Task: estimate the B3LYP-D4/C-PCM with no outer waters result for aqueous [Ce(C6H6O7)(H2O)6]⁺ (capped square antiprismatic, doublet, ligand bound by 1 alcohol OH and 2 carboxyl O, protonated at carboxyl O and coordinated alcohol O; ligand, in any protonation state: citrate).
Answer: highest harmonic vibrational frequency 3839 cm^-1